When gaseous Si(allyl)F3 (name: (allyl)trifluorosilane) is calculated with binary-encounter-Bethe (BEB) theory on G0W0 levels//ωB97X-D3(BJ) (remark: not checked against measurements), the total electron impact ionisation cross-section at 100 eV is 12.8 Å², the total electron impact ionisation cross-section at 200 eV is 10.9 Å², the total electron impact ionisation cross-section at 500 eV is 6.81 Å² and the total electron impact ionisation cross-section at 1000 eV is 4.23 Å².
We ran r2SCAN+rVV10 on rev-vdW-DF2 geometries on an ordered monolayer of the phosphonic acid C10H6F17O3P (R-PO(OH)2 → RPO3H* + ½ H2, R = 1H,1H,2H,2H-perfluorodecyl) on bare Al(111) substrate (molecules packed at 2.9 per nm², 1 to a cell) (remark: not checked against measurements) and found that its Φ_bare is 4.13 eV.
We ran DD-r2SCAN on a platinum substitutional (Pt(C)) in diamond (carbon) (spin-polarized, total moment 2 μB at charge state 0 and 3 μB at charge state -1, not the lowest-energy structure but a metastable one at charge state 0) and found that its (0/-) level relative to the valence band maximum is 3.82 eV and its (0/-) level's depth below the conduction band minimum is 1.77 eV.
We ran LAK on r2SCAN geometries on an O atom (bonded to 1 In, 1 Ga and 2 Zn; 3.56 Å from the defect) at an O vacancy (charge +2; the missing O was bonded to 1 In, 1 Ga and 2 Zn; nearest metals Zn at 1.9 Å, Ga at 2.0 Å, Zn at 2.4 Å, In at 2.5 Å and Ga at 3.2 Å) in amorphous InGaZnO4 (remark: such values missed their lab check; a learned potential made the glass) and found that its electric quadrupole coupling constant C_Q of the O-17 nucleus is -1.83 MHz.
When the reaction SiN(CH3)2* → N(CH3)2* + Si* on Ni/Si-terminated NiSi(010) (axes b < a < c) is calculated with RPBE//rev-vdW-DF2, the Ea from the adsorbed reactant is 0.14 eV.
We ran r2SCAN on HSE06 geometries on the carbon-carbon pair (C(N)–C(N)) in hexagonal boron nitride (at the measured lattice, charge -1, spin 1/2, about C2v symmetry, nucleus: C with 3 B at 1.48 to 1.50 Å, part of the defect and with the most spin, mean of 2 alike) and found that its Voronoi atomic spin population ρ is 0.334 electrons.
We ran r2SCAN on iridium-site cobalt (Co(Ir)) in IrAl in Pm-3m, no. 221 (remark: not checked against measurements; the ideal crystal is unstable in this method; may not be converged with the cell's size) and found that its heat of solution of cobalt (references: bulk Co and bulk Ir) is 0.40 eV.
When gaseous SiHF2Br (name: bromodifluorosilane) is calculated with G0W0@ωB97X-D3(BJ)//ωB97X-D3(BJ) (remark: not checked against measurements), the electron binding energy of occupied level 9, numbered downward from the highest with degenerate levels taken together is 20.1 eV, the electron binding energy of occupied level 10, numbered downward from the highest with degenerate levels taken together is 25.1 eV and the electron binding energy of occupied level 11, numbered downward from the highest with degenerate levels taken together is 38.2 eV.
When Na(i) migration in tungsten mononitride in Pm-3m, no. 221 is calculated with optB86b-vdW on r2SCAN geometries (remark: not checked against measurements), the activation energy for migration in three dimensions is 6.71 eV and the formation energy of the highest transition state for Na migration, referenced to bulk Na is 7.35 eV.
We ran harmonic transition-state theory on optB88-vdW//rev-vdW-DF2 on the reaction Co(acac)3* → Co(CH3C(O)CHC(CH2)O)(acac)2* + H* on Si-terminated CoSi2(111) precovered with 6.1 H per nm² (1.49 nm² cell, acac: acetylacetonate) (remark: the same calculation in rev-vdW-DF2 missed its lab check on clean surfaces' barriers; any barrier to entering the layer is left out; may be too fast, as any rise to the separated fragments isn't counted) and found that its log10(sr) at 300 °C, with sr the reactive sticking coefficient without blocking by the layer is -4.9.
When Ga-As bond oxidation in an aqueous medium with HO2⁻ as the oxidant (GaAs represented by a Ga(OH)2(H2O)-AsH2 cluster) (stepwise oxidative pathway, 1 M etchant, 3 added explicit waters) is calculated with LC-ωPBE-D3(BJ)/SMD//B3LYP-D4 (remark: this method missed its lab check; the metal has fewer neighbors than in many solids, so may react far more easily than its film; the metal may hold too few waters; ωB97M-V's barriers on metals are below measured ones), the overall free-energy barrier ΔG‡ (25 °C, largest climb from the reactants or any earlier minimum, even an off-pathway one) is 120.7 kJ/mol and the log10 of the Eyring rate constant per bond (s⁻¹) at 25 °C and 1 M etchant is -8.4.
When the reaction SiH4(a) + I(a) → SiH3(a) + HI(a) on Si-terminated (112) tetragonal MoSi2 precovered to 5.6 I per nm² (A = 1.24 nm²) is calculated with RPBE//rev-vdW-DF2 (remark: not checked against measurements; the surface itself rearranges; the layer rearranges into a higher form than its reference, and a lower one may exist; the search may have missed a lower arrangement of the layer), the reaction energy for separately adsorbed reactants and products is 0.31 eV.